Computed values

formula & space group & case & functional & remark & result \\
\hline
baddeleyite-type HfO$_{2}$ & - & C-for-O substitution paired with a S-for-O substitution, most stable configuration of each charge state & HSE06 & not checked against measurements & relaxation volume (charge -2, Fermi level at the valence band top) 11.9 Å³; relaxation volume (charge -2, Fermi level at the conduction band bottom) 11.8 Å³; slope of the formation energy with tensile biaxial strain in the (001) plane (charge -2, Fermi level at the valence band top) -428 meV/%; slope of the formation energy with tensile strain under uniaxial stress along [100] (charge -2, Fermi level at the valence band top) -137 meV/% \\
alpha-Al$_{2}$O$_{3}$ & R-3c & C-for-O substitution paired with a Mg-for-Al substitution, most stable configuration of each charge state & r²SCAN & not checked against measurements & relaxation volume (charge -1, Fermi level at the valence band top) 9.9 Å³; relaxation volume (charge -1, Fermi level at the conduction band bottom) 2.0 Å³ \\